When the reaction PtF6(g) + 3 HCHO(g) → Pt(s) + 3 CO(g) + 6 HF(g) is calculated with r2SCAN+rVV10//rev-vdW-DF2 (remark: this method missed its lab check, putting depositions too far uphill), the reaction energy from total electronic energies is -7.40 eV, the Gibbs free energy of reaction at 200 °C and 1 bar partial pressure of each gas is -10.82 eV, the Gibbs free energy of reaction at 300 °C and 1 bar partial pressure of each gas is -11.51 eV and the Gibbs free energy of reaction at 400 °C and 1 bar partial pressure of each gas is -12.20 eV.
We ran ωB97M-V/SMD//B3LYP-D4 on Int-1 of aqueous Si–N bond breaking in the SiCN model cluster SiF3–NHCH3 by HF plus H3O⁺ (3 further explicit waters, etchant at 1 mol/L, its parts already together, associative path; at this point: adduct) and found that its Wiberg bond order between the central Si and the leaving N is 0.50, its IAO partial charge of the central Si is 2.04 e, its intrinsic atomic orbital (IAO) charge of the departing nitrogen is -0.63 e and its bond order (Wiberg) of the new Si–O linkage is 0.52.